Cl substituting Co at the Σ3 (112)[1-10] symmetric tilt GB in Fm3̄m fluorite CoSi2, solute on the Co site 1.2 Å away from the interface plane, boundary area of 1.04 nm² per solute atom; r²SCAN (remark: not checked against measurements); E_seg vs. substitutional solute in bulk CoSi2 (E_seg < 0: segregation favored) 0.05 eV
S substituting for Co at the coincidence interface of Si-terminated CoSi2(111) with N-terminated wurtzite AlN(000-1), solute on the most compressed Co site, one per 1.10 nm², 9:13 cell match, 13.9° rotation, AlN strain 0.7% and 0.7%; r²SCAN (remark: not checked against measurements; an idealized interface, with no sites tried inside the AlN); E_seg vs. substitutional solute in bulk CoSi2 (E_seg < 0: segregation favored) 0.67 eV
chlorine substituting for cobalt at the coincidence interface between Si-terminated CoSi2(111) and Ti(0001), in place of cobalt at 1.6 Å from the interface, solute coverage of one atom per 0.86 nm², 7 surface cells matched to 12, twisted by 10.9°, titanium under -2.2% and -2.2% strain; r²SCAN (remark: not checked against measurements; an idealized interface, with no sites tried inside the Ti; the partner has distorted; a lower, rearranged form isn't counted; may depend strongly on the coverage; the host has moments that may be an artifact; the interface was relaxed in a higher electronic state); E_seg vs. substitutional solute in bulk CoSi2 (E_seg < 0: segregation favored) -0.34 eV
W substituting for Si at the coincidence interface of Si-terminated CoSi2(111) with Ru(0001), substituting for Si 1.0 Å from the interface plane, one solute atom per 0.86 nm², matched at 7:13 surface cells, rotated by 5.2°, Ru strained by 2% and 2%; r²SCAN (remark: not checked against measurements; an idealized interface, with no sites tried inside the Ru); E_seg vs. substitutional solute in bulk CoSi2 (E_seg < 0: segregation favored) 1.10 eV